r2SCAN + spin-orbit coupling predicts that Ba2Sc2O5 (space group P4/mmm) has a undoped Seebeck coefficient with scattering by density of states (900 K) of -998 μV/K. r2SCAN + spin-orbit coupling gives VMnGa5 (space group Cmmm) an orbital moments (spins along a, Mn) of 0.021 μB and an orbital moments (spins along b, Mn) of 0.016 μB. r²SCAN predicts that CaAu4Al2 (space group I4/mmm) has a quadrupole coupling size (Au) of 214 MHz and a highest NQR line (Au) of 109 MHz. r²SCAN predicts that RuOsTe4 (space group P2/m) has a quadrupole coupling size (Os) of 236 MHz and a highest NQR line (Os) of 123 MHz.